Calculated properties

1. ZB GaAs, V_As× center, 32-atom cell: DFT-r2SCAN (remark: doubtful) total magnetization of the cell 0.334 μ_B, maximum atom-resolved spin moment 0.037 μ_B
2. ordered Ge₀.₇₅Si₀.₂₅ in No. 8, V_Ge× center (site 6 of 9), 36-atom cell: DFT-r2SCAN (remark: doubtful) total magnetization of the cell 0.250 μ_B, maximum atom-resolved spin moment 0.034 μ_B